Calculated properties

compound, space group, method, calculated lowest direct band-gap energy E_dir [eV]
lanthanum gold sulfide LaAuS2, R-3m, N12-SX, 3.616